Relaxed structures from a DFT study of Ga on Hf's site near the interface of amorphous HfO2 on amorphous In3GaZn2O8

They can include metastable forms and reference structures, such as a clean host or a free molecule. Learned potentials proposed many of the starting structures, and made any amorphous part.

A periodic cell (Ga21Hf79In60O320Zn40, net moment 1 μB), relaxed in HSE06:
520
Lattice="11 11 0 -11 11 0 0 0 26.6804" pbc="T T T"
O 4.327 5.777 0.323
In 1.705 9.242 0.273
O 4.29 16.781 0.319
In 1.689 20.229 0.252
O -5.956 11.002 0.515
O 5.011 11.044 0.549
Ga 0.839 4.067 0.738
O -7.549 8.286 0.716
O 3.469 8.287 0.718
Ga 0.841 15.061 0.786
In -1.346 1.807 0.941
O -0.493 5.38 0.916
O -0.513 16.367 0.886
In -1.406 12.817 0.96
O 0.391 7.78 1.117
Zn -5.934 12.864 1.084
Zn 5.02 12.895 1.12
O 0.373 18.784 1.113
O -3.98 5.302 1.419
Zn -4.109 7.394 1.42
Zn 6.899 7.389 1.377
O 7.412 9.661 1.424
O -3.977 16.307 1.419
O -3.591 9.622 1.482
O -2.152 7.332 1.571
O -2.152 18.358 1.61
In -1.401 9.379 1.791
In -1.399 20.391 1.786
O 0.598 2.577 1.897
O 0.694 10.2 1.916
In -9.091 11.937 1.903
O 0.69 21.218 1.887
O 1.935 5.055 1.962
In -6.165 9.509 1.957
In 4.848 9.517 1.959
In 1.873 11.936 2.004
O 0.599 13.6 1.966
O 1.924 16.073 1.986
In 3.654 6.523 2.103
In 3.642 17.527 2.11
Zn 7.199 11.415 2.232
Zn -3.8 11.393 2.269
In -2.116 16.261 2.346
In -2.115 5.257 2.35
Ga 0.72 6.445 2.392
O -7.44 13.15 2.418
Zn -5.085 15.118 2.389
Zn 5.921 15.129 2.425
Ga 0.715 17.473 2.398
O -1.778 11.392 2.481
O 9.216 11.403 2.471
O 3.541 13.148 2.463
O -4.571 13.271 2.504
O 6.436 13.282 2.501
O 5.378 7.622 2.74
O -1.831 3.2 2.775
O -5.64 7.619 2.76
O -1.848 14.198 2.769
O -7.897 10.414 2.92
O 3.107 10.395 2.945
Zn 3.02 3.814 3.263
O 2.105 7.343 3.262
Zn 3.014 14.819 3.295
O 2.099 18.372 3.264
O 4.606 5.03 3.429
O 4.595 16.034 3.44
O -5.242 10.701 3.545
O 5.775 10.706 3.537
O -0.514 16.959 3.649
O -0.516 5.962 3.654
In 1.518 9.231 3.701
In 1.514 20.266 3.69
Zn -6.796 11.849 3.838
O -0.763 9.088 3.886
Zn 4.214 11.832 3.856
O -0.754 20.105 3.885
In -0.005 3.355 3.999
Zn -3.261 13.429 3.961
Zn 7.747 13.425 3.963
In -0.007 14.351 4.006
O -3.115 5.626 4.241
O -3.106 16.628 4.244
O 0.639 1.288 4.315
O 0.655 12.261 4.305
In -1.076 11.109 4.519
In 9.923 11.124 4.515
In 5.763 6.572 4.646
In -5.252 6.577 4.662
In -1.787 7.38 4.666
In -1.782 18.39 4.653
O 1.847 3.986 4.753
O 1.839 14.978 4.782
O -3.744 8.095 4.876
O 7.261 8.097 4.87
O -3.007 11.675 4.944
O 7.995 11.679 4.951
In -4.388 9.937 5.32
In 6.618 9.939 5.316
O -7.546 12.311 5.502
O 3.456 12.31 5.511
O -1.199 3.685 5.644
O -1.203 14.668 5.646
O 3.819 6.902 5.665
O -9.174 9.304 5.743
O 1.824 9.283 5.749
O -3.94 14.095 5.68
O 7.059 14.094 5.683
O 3.807 17.905 5.676
Ga -2.915 4.651 5.852
Ga -2.912 15.653 5.851
In 2.594 5.256 6.211
In 2.588 16.257 6.23
O -6.279 9.707 6.326
O 4.722 9.707 6.317
In -9.489 12.107 6.251
In 1.513 12.102 6.253
O -4.689 16.515 6.349
O -4.694 5.514 6.353
O -1.119 7.905 6.549
Ga -7.672 8.47 6.514
Ga 3.338 8.461 6.511
O -0.372 11.016 6.529
O 10.627 11.017 6.529
O -1.11 18.899 6.542
Ga -6.757 11.406 6.91
Ga 4.245 11.401 6.917
In -3.386 12.426 6.944
Zn -5.496 14.599 6.87
Zn 5.502 14.597 6.881
Zn 0.292 9.154 6.976
In 7.612 12.423 6.954
Zn 0.291 20.159 6.971
O -3.583 10.364 7.206
O 7.413 10.359 7.207
O -5.445 12.573 7.402
O 5.553 12.573 7.403
O 3.829 4.259 7.491
O -2.2 5.297 7.458
O 1.02 5.496 7.486
O 3.828 15.262 7.503
O -2.193 16.293 7.456
O 1.008 16.495 7.495
In -0.432 3.961 7.662
In -0.436 14.954 7.668
O 0.84 2.235 7.92
Ga -1.86 7.029 7.942
O -8.273 11.283 7.918
O 2.723 11.275 7.915
O 0.835 13.23 7.92
Ga -1.849 18.025 7.938
O -1.931 2.303 8.07
O -1.938 13.3 8.077
Zn -4.641 6.054 8.17
O 2.818 8.098 8.247
Zn -4.627 17.048 8.169
O 2.807 19.106 8.25
In -0.711 11.567 8.569
In 10.296 11.571 8.566
O 7.543 7.541 8.743
O -3.468 7.552 8.744
O -4.665 15.079 8.813
O 6.327 15.086 8.816
O 0.467 9.755 8.861
O 0.466 20.754 8.863
Zn 1.478 6.707 8.976
Zn 1.466 17.713 8.979
In 7.026 9.644 9.088
In -3.972 9.662 9.092
O -0.592 7.008 9.284
Zn 2.132 12.916 9.347
O -0.594 18.009 9.294
Zn -5.581 12.321 9.412
Zn 5.42 12.318 9.416
Zn -8.869 12.925 9.357
In 4.305 4.466 9.532
In -8.393 9.782 9.529
In 2.609 9.77 9.526
In 4.3 15.467 9.547
O -5.981 10.389 9.591
O 5.013 10.384 9.579
In -2.984 3.356 9.748
O -1.968 10.037 9.74
O 9.027 10.035 9.736
O 7.286 12.258 9.732
O -0.97 4.226 9.789
O -5.74 6.426 9.828
O 5.271 6.414 9.833
O -3.716 12.247 9.75
In -2.987 14.344 9.761
O -0.977 15.226 9.799
O -7.014 13.459 9.893
O 3.98 13.453 9.883
O 2.667 5.646 10.255
Ga -0.501 8.789 10.253
O 2.652 16.65 10.254
Ga -0.507 19.794 10.258
O -0.579 1.191 10.518
O -0.59 12.195 10.519
O 1.328 8.027 10.702
O -8.688 11.442 10.746
O 2.314 11.437 10.737
O 1.326 19.035 10.715
Ga -1.203 5.894 10.774
Ga -1.208 16.894 10.785
In 7 7.037 10.995
In -4.002 7.056 10.982
In 3.781 7.172 11.14
In 3.76 18.186 11.123
O 1.652 2.962 11.185
O -2.996 5.268 11.162
O -4.335 9.084 11.18
O 6.639 9.056 11.16
In 8.519 11.577 11.247
O 1.645 13.957 11.191
O -2.995 16.254 11.19
O -1.837 7.654 11.318
In -2.483 11.565 11.266
O -1.842 18.652 11.328
O -7.423 9.149 11.547
O 3.569 9.138 11.548
Ga 5.161 10.12 11.539
In -0.389 3.024 11.575
Ga -5.83 10.132 11.553
In -0.396 14.023 11.58
O -2.485 2.703 11.771
Zn -10.251 11.377 11.844
Zn 0.748 11.377 11.826
O -2.492 13.694 11.787
In -7.438 12.92 11.923
In 3.556 12.917 11.913
O 4.053 4.058 12.145
In 2.039 4.776 12.113
O -0.199 9.68 12.073
O 4.041 15.066 12.106
In 2.027 15.775 12.114
O -0.213 20.681 12.085
O -0.124 5.226 12.163
O -5.565 11.895 12.24
O 5.421 11.885 12.212
O -0.131 16.228 12.178
O -5.607 6.759 12.537
O 5.402 6.745 12.559
In 1.328 8.325 12.774
In 1.304 19.319 12.787
Zn -2.948 4.214 12.903
Zn -2.955 15.194 12.93
O 8.056 10.695 13.024
In -1.874 8.78 13.076
O -2.881 10.715 13.085
O -0.157 12.516 13.15
In -1.896 19.789 13.084
O -0.16 1.522 13.155
O 2.595 6.594 13.172
O 2.575 17.591 13.173
Ga 4.98 5.095 13.301
Ga 4.975 16.103 13.259
O -8.358 12.025 13.575
O 2.642 12.008 13.568
O -5.777 9.873 13.675
O 5.222 9.866 13.67
O -0.295 7.494 13.849
O 6.398 15.121 13.8
O -4.582 15.148 13.878
O -0.317 18.489 13.872
O 1.242 3.944 13.959
Zn -5.125 8.059 13.971
Zn 5.881 8.053 13.993
O 1.225 14.927 13.967
O -3.268 7.742 14.096
O -3.265 18.707 14.102
Hf -4.639 11.456 14.228
Hf 6.357 11.453 14.188
Zn -7.611 10.373 14.32
Zn 3.392 10.365 14.335
O -1.798 4.604 14.414
Hf -0.023 5.586 14.365
O -1.767 15.535 14.444
Hf -0.031 16.582 14.378
O -8.764 8.783 14.637
O 2.238 8.781 14.641
Zn -1.22 11.697 14.648
Hf 1.204 2.041 14.688
Zn 9.791 11.757 14.698
Hf 1.211 13.013 14.673
O 4.316 5.328 15.033
O 4.309 16.316 14.992
O 5.206 12.968 15.085
O -5.74 12.974 15.15
Hf 3.126 7.02 15.345
Hf 3.129 18.007 15.329
O 0.48 10.935 15.368
O -10.497 10.974 15.378
O 8.063 11.511 15.373
O -2.942 11.63 15.402
Zn -2.712 6.734 15.58
Zn -2.73 17.734 15.624
O -0.545 2.456 15.661
O -6.112 7.989 15.661
O 4.879 8.02 15.68
O -0.533 13.39 15.676
O 1.482 5.944 15.819
Hf 5.819 14.934 15.771
Hf -5.18 14.965 15.849
O 1.466 16.936 15.819
O -0.99 5.968 16.244
O -5.12 10.78 16.189
O 5.85 10.821 16.161
O -8.532 13.386 16.242
O 2.455 13.396 16.239
O -7.858 10.736 16.274
O 3.118 10.744 16.286
O -1.025 16.926 16.301
Hf -1.724 3.884 16.436
O -4.072 5.496 16.391
O 7.486 13.857 16.385
Hf -1.645 14.813 16.433
O -3.497 13.938 16.531
O -4.12 16.561 16.473
Hf -9.614 9.768 16.659
Hf 1.369 9.755 16.68
Hf 4.329 12.265 16.838
Hf -6.657 12.232 16.866
O 7.594 8.047 17.034
O -3.355 7.972 17.06
Hf -5.192 8.946 17.19
Hf 5.765 9.046 17.181
O 2.498 18.852 17.241
O 2.477 7.868 17.268
Hf 7.782 11.979 17.308
O 4.655 14.428 17.337
O -0.201 19.336 17.335
O -0.217 8.321 17.38
Hf -3.218 11.972 17.351
O -6.38 14.43 17.376
O 0.161 4.141 17.594
Hf 0.635 6.434 17.641
O 9.472 10.753 17.633
O 0.122 15.084 17.63
O -1.545 10.75 17.689
Hf 0.68 17.48 17.66
Hf 2.058 3.342 17.925
Hf 2.013 14.339 17.923
O -1.748 2.134 18.228
O -2.354 4.7 18.205
Hf -1.965 8.848 18.349
O -5.045 12.297 18.348
O 5.938 12.317 18.306
O -1.763 13.16 18.303
O -2.37 15.734 18.28
Hf -1.955 19.88 18.286
Hf -3.917 6.045 18.355
O -5.691 7.404 18.426
O 5.284 7.479 18.449
Hf -4.075 17.238 18.383
O -6.51 9.903 18.522
O -3.786 10.043 18.525
O 4.469 9.959 18.54
O 7.208 10.091 18.504
O -9.703 10.703 18.453
O 1.278 10.692 18.477
O 2.177 5.229 18.708
O -7.624 12.878 18.685
O 3.367 12.923 18.686
O 2.185 16.212 18.689
O 0.919 2.167 19.123
O 0.913 13.134 19.145
Hf -0.5 0.607 19.209
Hf -0.515 11.605 19.255
O -4.992 15.845 19.269
O 5.991 15.825 19.338
Hf -0.936 3.714 19.43
Hf -7.392 8.146 19.376
Hf 3.566 8.214 19.419
Hf 5.242 14.017 19.449
O -0.32 16.859 19.41
O -2.617 18.253 19.425
O -0.321 5.906 19.504
O -2.652 7.228 19.5
Hf -5.715 14.018 19.485
Hf -0.891 14.717 19.565
O 1.486 18.731 19.662
O 1.482 7.766 19.758
O -0.989 9.535 19.999
Hf -5.119 10.665 20.038
Hf 5.906 10.725 20.046
O -0.993 20.551 19.953
Hf -8.491 11.681 20.093
Hf 2.503 11.7 20.088
O 6.822 13.438 20.52
O -4.1 13.622 20.531
Hf 1.514 5.814 20.632
Hf 1.487 16.808 20.636
O -1.153 1.97 20.684
O -2.293 4.519 20.72
O 3.609 6.607 20.652
O -8.293 9.706 20.719
O -6.437 12.061 20.732
O 4.518 12.052 20.73
O 3.587 17.58 20.663
O 2.702 9.739 20.754
O -1.148 12.988 20.762
O -5.942 9.014 20.909
O 5.054 9.057 20.907
O -2.119 15.686 20.892
Ga -1.671 17.498 20.907
O 0.493 4.018 21.024
O -10.354 11.204 20.98
O 0.636 11.207 21.017
O 0.591 14.966 21.02
Hf -1.715 6.362 21.143
O -6.731 14.712 21.126
Hf 0.678 20.065 21.148
Hf 0.685 9.1 21.211
O 4.296 14.692 21.154
O -3.69 10.649 21.387
O 7.345 10.573 21.367
O -8.678 12.929 21.715
O 2.32 12.903 21.743
O 0.028 17.985 21.739
O 0.085 7.007 21.879
Hf 7.485 14.505 21.998
Hf 0.336 2.157 22.062
O -2.974 7.615 22.108
Hf 0.354 13.121 22.134
Hf -3.421 14.622 22.083
O -2.767 18.467 22.119
Hf 4.359 5.505 22.225
Hf 4.359 16.491 22.229
O -4.65 16.271 22.299
O -4.618 5.212 22.39
O 2.229 5.658 22.528
O 2.214 16.651 22.531
Hf -7.129 9.122 22.591
Hf 3.896 9.152 22.612
Hf 8.269 9.423 22.602
Hf -6.815 13.161 22.65
Hf -2.817 9.531 22.682
Hf 4.169 13.149 22.668
O 1.951 8.577 22.827
O -0.801 9.415 22.8
O 1.935 19.52 22.772
O -0.72 20.411 22.77
O -2.169 5.354 23.071
O -6.808 11.025 23.101
O 4.22 11.041 23.132
O -2.098 2.616 23.255
O -6.228 7.362 23.271
O 4.775 7.385 23.283
O -4.775 13.429 23.29
O 6.202 13.36 23.261
O -2.059 13.532 23.359
O -2.449 16.081 23.407
O 4.01 4.048 23.617
O 4.01 15.051 23.635
O 0.611 0.691 23.701
O 0.427 3.257 23.801
Hf -3.761 6.58 23.804
Hf 1.337 6.879 23.832
O 0.616 11.651 23.755
Hf -3.767 17.56 23.773
Hf 1.29 17.862 23.815
O 0.49 14.219 23.853
O 7.286 8.645 24.185
O 8.629 10.877 24.204
O -3.749 8.634 24.267
O -2.409 10.887 24.282
Hf -1.287 4.207 24.538
Hf 7.562 12.671 24.648
O -7.771 12.824 24.552
O 3.241 12.824 24.59
Hf -1.236 15.084 24.613
Hf -0.508 10.235 24.709
Hf -3.474 12.698 24.707
Hf -0.475 21.256 24.663
O -7.284 9.195 24.828
O -0.086 5.913 24.897
O 3.729 9.209 24.855
O -4.877 11.185 24.926
O -0.174 16.909 24.852
O -5.268 5.798 25.007
O 5.711 5.753 24.977
O 2.793 6.312 25.04
O 6.147 11.188 24.953
O 2.752 17.319 25.038
Hf 1.182 1.914 25.24
O 0.578 8.503 25.247
Hf -6.88 11.106 25.247
O 0.589 19.504 25.216
Hf 4.143 11.113 25.286
Hf 1.211 12.844 25.318
O -2.968 3.489 25.461
O -2.602 6.234 25.481
Hf 3.889 4.329 25.596
Hf -6.545 7.388 25.587
Hf 4.474 7.387 25.584
Hf 3.839 15.332 25.61
O -2.719 17.399 25.599
O -2.876 14.402 25.671
Hf 7.328 9.861 26.023
Hf -3.726 9.878 26.08
O -0.137 0.581 26.167
O -0.402 3.127 26.192
O -1.723 9.123 26.221
O -0.162 11.527 26.221
O -1.679 20.163 26.207
O 2.178 3.515 26.268
Zn -4.234 4.676 26.294
O -0.344 14.049 26.259
O 2.175 14.495 26.316
Zn -4.157 15.728 26.263
Hf -0.988 7.096 26.366
O -5.705 14.179 26.396
O 5.254 14.211 26.435
Hf -1.022 18.097 26.355
O 6.043 8.304 26.502
O -8.62 11.288 26.493
O 2.37 11.299 26.521
O -4.989 8.291 26.554
O 7.982 11.948 26.6
O -3.077 11.893 26.668
